DFT results

Compound  System  Method  Saddle-point distance R(H···N) of the bond formed in the reaction [Å]  Saddle-point distance R(Ti···N) of the bond formed in the reaction [Å]  TS bond length of the scissile N-H bond [Å]  TS bond length of the scissile Ti-N bond [Å]  Lower limit on νi of the TS imaginary mode [1/cm]
NH2/NH-terminated β-Si3N4(0001) (6.0 and 6.0 nm⁻², respectively)  reaction N-Ti(NH2)(NMe2)2* + NH3 → N-Ti(NH2)2(NMe2)* + HNMe2 (co-reactant's ligand exchange; following N-H* + Ti(NMe2)4 → N-Ti(NMe2)3* + HNMe2 and then N-Ti(NMe2)3* + NH3 → N-Ti(NH2)(NMe2)2* + HNMe2; the grafted Ti is bonded to one NH of the surface), simulation cell of area 1.50 nm²  r2SCAN+rVV10  1.26  2.24  1.31  2.15  1117